orthorhombic ScNi₄P₂ (space group Cmmm), (1 3 0) surface plane, spin-restricted by r²SCAN => specific surface energy 1.50 J m⁻²
monoclinic Nb₂V₄O₉ (space group Cc), (1 1 1̄) surface plane by r²SCAN (remark: may be polar) => specific surface energy 1.51 J m⁻²
Cs8O(N3)3(SeO4)F (space group P1), (1-11) surface by r2SCAN+rVV10 (remark: perhaps lowered by a distortion) => specific surface energy 0.31 J m⁻²
monoclinic Hf₂Ti₂C₃ (space group C2/m), (1 0 1) surface plane by r²SCAN => specific surface energy 2.08 J m⁻²
Ga2O3 (space group Im-3m), (211) surface by r²SCAN => specific surface energy 0.81 J m⁻²
Ti5Mn2Pd3 (space group R-3m), (11-20) surface by r²SCAN => specific surface energy 1.63 J m⁻²
D03 Ta3W (space group Fm-3m), (111) surface by r²SCAN => specific surface energy 3.16 J m⁻²
hexagonal Mn₃N (space group P6₃22), (202̄1) surface plane by r²SCAN => specific surface energy 1.63 J m⁻²
rhombohedral ScTi₄Co₃Pd₁₂ (space group R3m), (011̄2) surface plane by r²SCAN => specific surface energy 1.88 J m⁻²
orthorhombic YAlB₄ (space group Cmmm), (0 0 1) surface plane by r²SCAN => specific surface energy 1.96 J m⁻²
monoclinic Co₇Ge₃ (space group C2/m), (3 1 0) surface plane by r²SCAN => specific surface energy 1.61 J m⁻²
monoclinic AgSnF₅·H₂O (space group Pc), (0 1 0) surface plane by r²SCAN => specific surface energy 0.24 J m⁻²
rhombohedral MgScZrN₃ (space group R3m), (112̄0) surface plane by r²SCAN => specific surface energy 2.23 J m⁻²
Cs5Au6 (space group P4/mmm), (105) surface by r²SCAN => specific surface energy 0.16 J m⁻²
tetragonal LiCdCo₂Mn₄S₈ (space group P4̄2m), (1 0 3) surface plane by r²SCAN => specific surface energy 0.72 J m⁻²
NdCu3Fe4O12 (space group Im-3), (110) surface by r2SCAN+U (remark: may be polar) => specific surface energy 1.36 J m⁻²
tetragonal Ba₂As (space group I4/mmm), (1 1 2) surface plane by r2SCAN+rVV10 => specific surface energy 0.58 J m⁻²
orthorhombic Ti₃BeO (space group Cmcm), (0 1 0) surface plane by r²SCAN => specific surface energy 2.02 J m⁻²
rock-salt TiC (space group Fm-3m), (100) surface by r²SCAN => specific surface energy 1.78 J m⁻² [experiment: TiC (Fm-3m): mean surface energy 1.19 J/m² (polycrystal)]
tetragonal Nb₂Fe (space group I4/mmm), (1 1 2) surface plane by PBEsol => specific surface energy 2.58 J m⁻²
MnBe (space group Pm-3m), (210) surface by r²SCAN => specific surface energy 2.54 J m⁻²
orthorhombic MgVSiO₄ (space group Imma), (0 0 1) surface plane by r²SCAN (remark: may be polar) => specific surface energy 1.53 J m⁻²
orthorhombic Sc₃PtC₄ (space group Immm), (1 1 0) surface plane by r²SCAN => specific surface energy 1.60 J m⁻²
kesterite Cu2ZnGeS4 (space group I-4), (100) surface by r²SCAN => specific surface energy 0.75 J m⁻²